Computed values

[r2SCAN on HSE06 geometries] zinc-blende GaAs in F-43m, Ga on As's site, charge -1, spin 1/2, about C3v symmetry, nucleus: As with 4 Ga at 2.45 to 2.46 Å, 8.09 Å from the atom with the most spin, mean of 3 alike: quadrupole coupling constant e²qQ/h of ⁷⁵As = 2.75 MHz, Voronoi spin population of the atom = 0.016 electrons